Crystal & Symmetry & Case & Theory & Remark & Mean electron effective mass [electron masses] \\
\hline
CsRb2TaS2Se2 & Fmm2 & - & DFT-LDA & - & 1.07 \\
NaZn2GaO4 & I-42m & - & r2SCAN meta-GGA & - & 0.27 \\
Cd$_{4}$HgTe$_{5}$ & I-4m2 & - & rev-vdW-DF2 & - & 0.03 \\
H$_{2}$HfSe & R-3m & - & TASK & - & 0.57 \\
Hg$_{6}$Mg$_{4}$S$_{5}$Se$_{2}$Te$_{3}$ & C2 & - & GGA-PBEsol & doubtful: the gap is so narrow that the bands may be inverted & 0.05 \\
CsTiTe2 & C2/c & - & GGA-PBEsol & doubtful: the gap is so narrow that the bands may be inverted & 1.61 \\
In3GaTeSe3 & Pm & sheet, 1 layer & r2SCAN+D3(BJ) & - & 0.19 \\
Bi$_{2}$PbS$_{4}$ & R-3m & - & r2SCAN+rVV10 & - & 0.24 \\
NNbO$_{3}$Zr & P2$_{1}$ & - & GGA-PBEsol & doubtful & 2.38 \\
As$_{4}$Ga$_{3}$In$_{5}$P$_{4}$ & Cm & - & r2SCAN meta-GGA & - & 0.06 \\
Cs$_{2}$Pb$_{2}$STe$_{2}$ & C2/m & - & GGA-PBEsol & - & 0.61 \\
Cd5SSeTe3 & Cm & - & r2SCAN meta-GGA & - & 0.10 \\